Calculated properties

tetragonal Mg-Au-Ga compound Mg2Au6Ga (P4_2/mnm, No. 136) | r2SCAN meta-GGA | interband ε2 (0.5 eV): 141 | interband ε2 (0.75 eV): 76 | interband ε2 (1 eV): 60 | interband ε2 (1.25 eV): 43 | interband ε2 (1.5 eV): 27 | interband ε2 (2 eV): 13
tetragonal O4SeSr (I4_1/amd, No. 141) | r2SCAN meta-GGA | field gradient Vzz (O): 17.4 ×10²¹ V/m² | field gradient's asymmetry (O): 0.00 | quadrupole coupling size (O): 10.7 MHz | highest NQR line (O): 3.22 MHz
SrPd3P (Cm) | r2SCAN meta-GGA | states at the Fermi level: 0.28 per eV per atom
Hf3Ga (Cmcm) | r2SCAN meta-GGA | calculated band gap with spin-orbit coupling: 0.00 eV
monoclinic C6H16Ag2Cl4N2 (P2_1/c, No. 14) | r2SCAN+rVV10 shifted to the HSE06 gap | onset of direct absorption at 1 per μm: 4.61 eV | calculated onset above band gap: 0.14 eV | onset of direct absorption at 10 per μm: 4.96 eV | direct absorption at 589 nm: 0.00 per μm | efficiency of an ideal solar cell 0.5 μm thick by direct absorption: 0.0 %
wurtz-stannite AgCd2GaS4 | r2SCAN meta-GGA | gap slope with pressure: 40.8 meV/GPa | calculated gap slope with log volume: -2.56 eV | calculated least direct gap slope with log volume: -2.56 eV | hydrostatic bulk modulus: 62.8 GPa
cubic cesium cadmium manganese chloride (Cs2CdMnCl6) (Fm-3m, No. 225) | r2SCAN+U+rVV10 | largest spin moment within a sphere: 4.48 μB
BaPdAg2Ga4 (R-3m) | r2SCAN meta-GGA | colour CIELAB (L*): 81 | colour CIELAB (a*): 2 | colour CIELAB (b*): 3 | colour CIELAB (C*): 4
KCoRhCl6 (C2) | r2SCAN+U+rVV10 | electron mass (at 7° from the normal to the ab plane): 5.2 m_e | electron mass (at 7° from a): 8.3 m_e | electron mass (along b): 9.5 m_e
cubic radium manganese neptunium oxide (Ra2MnNpO6) (Fm-3m, No. 225) | HSE06 hybrid DFT | calculated band gap: 2.63 eV
orthorhombic calcium iron nitride (Ca3Fe2N4) (Imm2, No. 44) | r2SCAN meta-GGA | Curie Weiss temperature: -915 K
triclinic potassium sodium neptunium bromide (KNaNp2Br8) (P-1, No. 2) | r2SCAN+U | other spins edge below the valence band top: 1.37 eV | other spins edge above the conduction band bottom: 0.73 eV
orthorhombic calcium uranium oxide (CaUO3) (Pmma, No. 51) | r2SCAN+U | volume: 15.7 Å³/atom
orthorhombic cesium bismuth manganese sulfide (Cs2Bi2MnS5) (Pnma, No. 62) | HSE06 hybrid DFT | calculated least direct gap: 2.41 eV | calculated band gap with spin-orbit coupling: 1.80 eV
monoclinic C18H8F6N2 (P2_1/c, No. 14) | HSE06 hybrid DFT | calculated band gap: 3.06 eV
CoHF3 (P21/c) | r2SCAN+U+rVV10 | electron density of states mass: 46 m_e | effective density of conduction states at 300 K: 7.7e+21 per cm³ | distance to the next conduction band of its spin: 0.00 eV | hole mass: 25 m_e | hole mass within layers: 17 m_e | hole density of states mass: 18 m_e